Calculated properties

Compound & Symmetry & Case & Functional & Volume [A^3/atom] \\
\hline
rhombohedral indium gallium zinc oxide & R3m, #160 & -2.4% uniaxial strain along [0001] & PET-OMAD-S+D3(BJ) (machine-learned potential) & 11.4 \\